Computed values

r²SCAN+rVV10//rev-vdW-DF2 predicts that CH2 adsorbed on Cu(111) (remark: the same calculation in rev-vdW-DF2 missed its lab check) has a reaction energy of formation from gaseous CH4 and gaseous H2 of 1.72 eV.
scalar-relativistic r²SCAN predicts that the B–P pair (neutral atoms, isolated) (lowest unrestricted SCF solution located) has a ⟨S²⟩(R = 1.3 Å) of 0.04, a ⟨S²⟩(R = 1.4 Å) of 0.07 and a ⟨S²⟩(R = 1.5 Å) of 2.01.
r²SCAN+rVV10 gives t-PbTiO3(001) (space group P4mm) between TiN(001) electrodes in short circuit (16 cation planes thick, ending in TiO2 below and PbO above, rock-salt TiN strained to fit the film, abrupt single-domain model, polarized away from the top interface, at the interface that the polarization points toward) (remark: not checked against measurements; the electrode is strained by up to 8.1%) an areal density of O(film)–Ti(electrode) contacts of 13.3 per nm², a shortest O(film)–Ti(electrode) distance of 2.04 Å, an average O–Ti contact length (O in the film, Ti in the electrode) of 2.05 Å, an areal density of Ti(film)–N(electrode) contacts of 6.6 per nm², a shortest Ti(film)–N(electrode) distance of 2.11 Å and an average Ti–N contact length (Ti in the film, N in the electrode) of 2.11 Å.
optB88-vdW//rev-vdW-DF2 gives CH3NHCH2CH2N(CH3)CH3(ads) on CoSi2(111) with Si termination (remark: the same calculation in rev-vdW-DF2 missed its lab check on binding energies) a harmonic Gibbs free energy of adsorption at 10 Pa and 200 °C of -0.18 eV, a harmonic Gibbs free energy of adsorption at 10 Pa and 300 °C of 0.13 eV and a harmonic Gibbs free energy of adsorption at 10 Pa and 400 °C of 0.44 eV.